DFT results

GGA-PBEsol run on orthorhombic lanthanum scandate (Pnma, No. 62) finished: energy relative to the P3m1 structure = -202.8 meV/atom
revTPSS run on delafossite copper aluminum oxide (R-3m, No. 166) (remark: doubtful: it includes the strain energy of another functional's geometry) finished: energy relative to the P3m1 structure = -467.4 meV/atom